Formula  Case  Functional  Remark  Result
CCHC(O)CHCCHC* fragmentation step giving CCHCCHCO* + CHC* on an Ru(0001) slab  -  r2SCAN+rVV10//rev-vdW-DF2  not checked against measurements  reaction energy (each species adsorbed separately) 0.10 eV
transfer of OH from adsorbed Mo(OH) to the Mo(111) surface, leaving a Mo adatom  -  rev-vdW-DF2  this method puts whole depositions too far uphill  reaction energy (each species adsorbed separately) 0.33 eV
clean tungsten (110) surface  reaction MoOCl4 → MoOCl3* + Cl* at a full inhibitor layer of acetic acid (bound by AcOH → C2H3O2* + ½ H2; 7.4 per nm²), A = 1.48 nm² per cell  rev-vdW-DF2//r2SCAN+rVV10  not checked against measurements; the inhibitors move aside, over an unknown barrier  reaction energy (from the separated reactants to the adsorbed products) -0.69 eV
a-HfO2 (6.7 OH/nm²)  reaction [C4H9O3P]H* + MoO2Cl2 → [C4H9O3P]MoO2Cl* + HCl at a full inhibitor layer of butylphosphonic acid (bound by BuPO3H2 + OH* → PC4H10O3* + H2O; 3.3 per nm²), A = 1.19 nm² per cell  optB88-vdW//r2SCAN+rVV10  not checked against measurements; one patch of a glass that a learned potential made; the separated products may be too high  reaction energy (from the separated reactants to the separated products) -0.05 eV
clean cobalt (0001) surface  reaction BuSH → SBu* + H* (by S-H scission; BuSH = butanethiol), A = 0.84 nm² per cell  rev-vdW-DF2//r2SCAN+rVV10  not checked against measurements  reaction energy (from the separated reactants to the adsorbed products) -2.42 eV
loss of one F atom from adsorbed SiHF2 to the surface, forming SiHF* and F*, on Si-terminated NiSi2(111)  -  rev-vdW-DF2  not checked against measurements  reaction energy (each species adsorbed separately) 0.11 eV
reaction MeCpH* → (MeCp)* + H* on Rh(111)  MeCpH: 1-methylcyclopentadiene  optB88-vdW//rev-vdW-DF2  not checked against measurements  reaction energy (each species adsorbed separately) -0.49 eV
amorphous Si3N4 with surface densities of 4.3 NH2 and 4.3 NH per nm²  reaction [C2H3O2]* + Ru(PhEt)(Et-chd) → [C2H3O2]Ru(PhEt)* + Et-chd (Ru(PhEt)(Et-chd) = (1-ethyl-1,4-cyclohexadiene)(ethylbenzene)ruthenium) at a full inhibitor layer of acetic acid (bound by AcOH + NH2* → C2H3O2* + NH3; 4.3 per nm²), A = 1.16 nm² per cell  r2SCAN+rVV10  not checked against measurements; its edge-sharing tetrahedra may be unusually reactive; one patch of a glass that a learned potential made; the slab has a lower form  reaction energy (from the separated reactants to the separated products) 1.94 eV
elementary step AlClI* → AlI* + Cl* at the Al/Sc-terminated (111) surface of Al3Sc  -  optB88-vdW//rev-vdW-DF2  this method puts whole depositions too far uphill  reaction energy (each species adsorbed separately) -0.04 eV
α-cristobalite SiO2(101) with 4.9 single silanols per nm²  reaction O-SiH(NMe2)2* + O → O-Si(NMe2)2* + OH (hydrogen abstraction by a radical; following O-H* + SiH(NMe2)3 → O-SiH(NMe2)2* + HNMe2; the grafted Si is bonded to one O of the surface), 1.63 nm² cell  HSE06-D3(BJ)//r2SCAN+rVV10  not checked against measurements; other bonds change too  reaction energy (from the separated reactants to the separated products) -0.74 eV
amorphous Si42C10O64 cell representing H-free SiOC with 9 at.% C  reaction Si-C + H2O → Si-OH + H-C of one molecule with one Si-C bond, minimum over the sampled bonds of this type  rev-vdW-DF2 on r2SCAN+rVV10 geometries  the same calculation in r2SCAN+rVV10 missed its lab check on reaction energies; the glass is a bond-switching model  reaction energy (from the free gas and the empty glass, negative if favourable) -1.70 eV
clean GaN(0001)-2×2 with Ga adatoms  reaction Al(CH3)3(g) → Al(CH3)2* + CH3* (dissociative adsorption; Al(CH3)2 goes to the Ga rest atom and CH3 to the Ga adatom) at an adatom and the nearest rest atom (bare Ga and bare Ga), 1.05 nm² cell  HSE06-D3(BJ)//r2SCAN+rVV10  not checked against measurements  reaction energy (from the separated reactants to the product) -2.33 eV
Si(110) slab with one H adsorbed on each Si atom of the top layer  reaction Si-H* + aniline → Si-NHPh* + H2, A = 1.25 nm² per cell  optB88-vdW//r2SCAN+rVV10  not checked against measurements  reaction energy (from the separated reactants to the adsorbed products) -0.60 eV; reaction energy (from the separated reactants to the separated products) -0.52 eV; desorption energy of the gaseous product 0.09 eV
methylated silica glass (SiCOH) with three Si atoms for every two methyl groups (simulation cell Si27C18O45H54)  reaction Si-CH3 + H2 → Si-H + CH4 of one molecule with one Si-CH3 bond, minimum over the sampled bonds of this type  rev-vdW-DF2 on r2SCAN+rVV10 geometries  the same calculation in r2SCAN+rVV10 missed its lab check on reaction energies; the glass is a bond-switching model  reaction energy (from the free gas and the empty glass, with the by-product removed to the gas, negative if favourable) -0.18 eV
clean InN (11-20)  reaction Sc (adatom) + In (top layer) → Sc (top layer) + In (adatom) (an adatom's exchange into the top layer), A = 1.40 nm² per surface cell  rev-vdW-DF2//r2SCAN+rVV10  not checked against measurements  reaction energy -3.34 eV
(CH3)3CNH(ads) → (CH3)3CN(ads) + H(ads) on Si-terminated tetragonal MoSi2(112)  -  rev-vdW-DF2  not checked against measurements  reaction energy (each species adsorbed separately) -0.22 eV
IrCl* dissociation to Ir* and Cl* on Ir(111) at a preadsorbed O coverage of 9.7 nm⁻²  in-plane cell area 1.03 nm²  RPBE//rev-vdW-DF2  this method puts whole depositions too far uphill; the layer rearranges into a higher form than its reference, and a lower one may exist; the search may have missed a lower arrangement of the layer  reaction energy (each species adsorbed separately) 0.87 eV
2×1-reconstructed Si(001), otherwise H-terminated  reaction PH2* + H* → PH* + H2(g) (elimination from an adsorbed fragment; the group's H leaves with the other site's H, and its P atom bonds to that site) at neighbouring atoms of two dimers in one row (Ge-PH2 and Ge-H), A = 2.36 nm² per surface cell  rev-vdW-DF2//r2SCAN+rVV10  not checked against measurements  reaction energy (to the separated products) 1.16 eV; reaction energy (to the adsorbed products, before desorption) 1.10 eV; desorption energy of the gaseous product 0.06 eV
loss of one B atom from adsorbed BBB to the surface, forming B2* and B*, on Si-terminated TaSi2(10-12)  -  optB88-vdW//rev-vdW-DF2  not checked against measurements; the surface itself rearranges  reaction energy (each species adsorbed separately) -0.17 eV
the reaction Al(CH3O)Cl2* → Al(CH3O)Cl* + Cl* on Al-terminated Al3Ta(110)  -  r2SCAN+rVV10//rev-vdW-DF2  this method puts whole depositions too far uphill  reaction energy (each species adsorbed separately) 0.65 eV
amorphous phase of HfSiO4  reaction Hf-O + NH3 → Hf-NH2 + H-O of one molecule with one Hf-O bond, minimum over the sampled bonds of this type  r2SCAN+rVV10  this method missed its lab check on reaction energies; a learned potential made the glass; the search is unsure in glasses with a metal; the attacked bond doesn't fully break  reaction energy (from the free gas and the empty glass, negative if favourable) -1.11 eV
clean copper (111) surface  reaction PhSH → SH* + C6H5* (PhSH = benzenethiol), A = 0.88 nm² per cell  rev-vdW-DF2//r2SCAN+rVV10  not checked against measurements  reaction energy (from the separated reactants to the adsorbed products) -0.85 eV
the reaction C2H5* → C2H4* + H* on Co/Si-terminated CoSi(100)  -  r2SCAN+rVV10//rev-vdW-DF2  not checked against measurements; the slab's lower magnetic state isn't used  reaction energy (each species adsorbed separately) 0.11 eV
a-Al2O3 (7.2 OH/nm²)  reaction Mo(cht)(CO)3 → Mo(cht)(CO)2* + CO (Mo(cht)(CO)3 = tricarbonyl(cycloheptatriene)molybdenum) at a full inhibitor layer of acetylacetone (enol) (bound by Hacac + OH* → C5H7O2* + H2O; 3.6 per nm²), A = 1.11 nm² per cell  HSE06-D3(BJ)//r2SCAN+rVV10  not checked against measurements; a surface atom is drawn up, over an unknown barrier; one patch of a glass that a learned potential made; the slab has a lower form  reaction energy (from the separated reactants to the adsorbed products) 1.62 eV; reaction energy (from the separated reactants to the separated products) 1.96 eV
bare TiN(100)  reaction RuCp2 → C10H9Ru* + H* (by C-H scission, with the H going to the surface's N; RuCp2 = bis(cyclopentadienyl)ruthenium), 1.16 nm² cell  rev-vdW-DF2//r2SCAN+rVV10  not checked against measurements  reaction energy (from the separated reactants to the adsorbed products) 0.17 eV
C2H6* → C2H5* + H* on the Al-terminated θ-CuAl2(001) surface  -  RPBE//rev-vdW-DF2  not checked against measurements  reaction energy (each species adsorbed separately) 0.42 eV
the reaction MoOCl* → MoO* + Cl* on Si-terminated Mo3Si(110)  -  RPBE//rev-vdW-DF2  this method puts whole depositions too far uphill  reaction energy (each species adsorbed separately) 0.63 eV